DFT results

| formula | space group | experiment | theory | shear modulus [GPa] | Young's modulus of elasticity [GPa] |
|---|---|---|---|---|---|
| CuIn2AsTe2 | I-4m2 | - | r2SCAN+rVV10 | 24 | 62 |
| Ag1 Ga3 Te5 | P213 | - | r2SCAN+rVV10 | 15 | 38 |
| Mo2 O7 Sr1 | P-1 | - | r2SCAN | 32 | 78 |
| NaCa3Mn6O16 | Cm | - | r2SCAN | 58 | 152 |
| Be2 Ir3 Si1 | P-3m1 | - | r2SCAN | 150 | 383 |
| Al1 N2 Ti1 | R-3m | Ti0.5Al0.5N (alloy): Young's modulus = 450 GPa (film, sputtered coating, approximate value, residual stress -1.5 GPa) | r2SCAN | 209 | 502 |
| Co6 Ir1 Mg3 P6 Zn1 | R-3m | - | r2SCAN | 117 | 290 |
| PbIr2S4 | Fd-3m | - | r2SCAN | 17 | 48 |